With r2SCAN+rVV10, we obtain for a Mo atom (in ClMoO2; bonded to 2 O and Cl, and to Co of the surface) of the adsorbed product of the step MoO2Cl2 → MoO2Cl* + Cl* on clean Co(0001) (at a coverage of 1.19/nm²) (remark: the product may have lower forms) a min. Mo-O bond distance of 1.75 angstrom, a length of the longest molybdenum–oxygen bond of 1.84 angstrom, a Mo-Cl bond distance of 2.27 angstrom, a molybdenum–cobalt bond distance to the surface of 2.27 angstrom and a perpendicular height above the outermost heavy atom of the adsorbate-free substrate of 2.0 angstrom.